Within r2SCAN, quasi-harmonic to first order, monoclinic AlNbO4 in C2/m is found to have an αV/3 at 300 K (r2SCAN) of 3.5 ×10⁻⁶ K⁻¹, an average linear thermal expansion coefficient from 300 to 1000 K calculated with r2SCAN of 4.9 ×10⁻⁶ K⁻¹, a Grüneisen γ (300 K, r²SCAN) of 0.79 and a (∂P/∂T)_V at 300 K (r2SCAN) of 1.95 MPa/K.
tetragonal Nd4Na5Si4O16F in I-4 was studied in r2SCAN, quasi-harmonic to first order, where its αV/3 at 300 K (r2SCAN) equals 11.7 ×10⁻⁶ K⁻¹, its average linear thermal expansion coefficient from 300 to 1000 K calculated with r2SCAN equals 12.9 ×10⁻⁶ K⁻¹, its Grüneisen γ (300 K, r²SCAN) equals 1.46 and its (∂P/∂T)_V at 300 K (r2SCAN) equals 3.48 MPa/K.
orthorhombic Re8WC in Pmn2_1 was studied in r2SCAN, quasi-harmonic to first order, where its αV/3 at 300 K (r2SCAN) equals 5.6 ×10⁻⁶ K⁻¹, its average linear thermal expansion coefficient from 300 to 1000 K calculated with r2SCAN equals 5.9 ×10⁻⁶ K⁻¹, its Grüneisen γ (300 K, r²SCAN) equals 2.31 and its (∂P/∂T)_V at 300 K (r2SCAN) equals 6.37 MPa/K.
Mg3TiNi8Ge4 in Pm-3m was studied in r2SCAN, quasi-harmonic to first order, where its αV/3 at 300 K (r2SCAN) equals 18.3 ×10⁻⁶ K⁻¹, its Grüneisen γ (300 K, r²SCAN) equals 2.52 and its (∂P/∂T)_V at 300 K (r2SCAN) equals 7.85 MPa/K.